DFT results

crystal, symmetry, theory, result
intermetallic Ti3Ni, No. 63, DFT-r2SCAN, density of states at the Fermi level 0.82 per eV per atom
Ag2MnI4 (silver manganese iodide), No. 111, r2SCAN+U+rVV10, distance between the nearest manganese and iodine atoms 2.77 Å; distance between the nearest silver and iodine atoms 2.83 Å
Br7Rh3Te, No. 156, r2SCAN + SOC, spin-orbit-induced spin splitting in the valence band 32 meV; spin splitting of the conduction band 0.00 meV
O14P2Pb2Te2Zn3, No. 14, DFT-r2SCAN, elastic constant C44 23.2 GPa; elastic constant C55 31.5 GPa; elastic constant C66 43.6 GPa; elastic constant C15 6.1 GPa; elastic constant C25 3.5 GPa; elastic constant C35 2.0 GPa